HfO8SiTi2 (Pmmm) by DFT-r2SCAN -> hole mass (harmonic mean over directions) 2.291 m_e
MoO6W (P21) by DFT-PBE (remark: doubtful) -> hole mass (harmonic mean over directions) 1.762 m_e
VPO5 (C2/m), +4.5% shear strain between [010] and [100] by DFT-PBEsol -> hole mass (harmonic mean over directions) 2.447 m_e, energy relative to the unstrained cell 0.782 meV/atom, shear stress 0.470 GPa
α-Si3N4 (P31c), -0.8% uniaxial strain along [0001] by GFN1-xTB (tight binding) -> hole mass (harmonic mean over directions) 2.485 m_e, energy relative to the unstrained cell 0.624 meV/atom, uniaxial stress, positive in tension -2.229 GPa
BaO6SrZr2 (Amm2), ε_biax = +3% in the (001) plane by DFT-PBE (remark: doubtful) -> hole mass (harmonic mean over directions) 1.262 m_e
Al2As3Ga (I-4m2), uniaxial [001] strain of +2%, laterally clamped by DFT-PBEsol -> hole mass (harmonic mean over directions) 0.165 m_e, energy relative to the unstrained cell 2.936 meV/atom, uniaxial stress, positive in tension 2.123 GPa
Br6K2Se (Fm-3m), uniaxial [110] strain of +1%, laterally clamped by DFT (LDA) (remark: doubtful) -> hole mass (harmonic mean over directions) 0.891 m_e
Mo3S12W (Pm) by rVV10 -> hole mass (harmonic mean over directions) 1.067 m_e
matlockite (PbFCl) (P4/nmm), at 1 GPa by DFT-PBEsol (remark: doubtful) -> hole mass (harmonic mean over directions) 0.918 m_e
A-La2O3, +1.6% (0001) biaxial strain, out-of-plane dimension fixed by DFT-PBEsol -> hole mass (harmonic mean over directions) 1.797 m_e, energy relative to the unstrained cell 7.962 meV/atom, mean in-plane stress, positive in tension 5.103 GPa
Cd2ClI3 (R-3m), ε_biax = -0.8% in the (0001) plane by PBE+D3(BJ) (remark: doubtful) -> hole mass (harmonic mean over directions) 0.799 m_e
24R-SiC (R3m), +1% biaxial strain in the (0001) plane by DFT-PBEsol -> hole mass (harmonic mean over directions) 0.520 m_e, energy relative to the unstrained cell 3.712 meV/atom, mean in-plane stress, positive in tension 5.709 GPa [measured: unstrained SiC (phase not stated): hole mass 1 m_e (mean value)]
K2LiS4V (Fddd), +2% (001) biaxial strain, out-of-plane dimension fixed by PBEsol+U -> hole mass (harmonic mean over directions) 1.818 m_e
HgSe4Zn3 (Cm), in the unit cell of HgZn3S4 by DFT (LDA) (remark: doubtful: the cells may differ in a second way, such as a distortion that only some of them made, so their differences needn't come from the stated change) -> hole mass (harmonic mean over directions) 0.468 m_e
Ge2HfN8Si3 (C2), ε_biax = -1% in the (001) plane by DFT-r2SCAN (remark: doubtful) -> hole mass (harmonic mean over directions) 1.511 m_e
Be2S3Se2Zn3 (R3m) by PBE+D3 -> hole mass (harmonic mean over directions) 0.465 m_e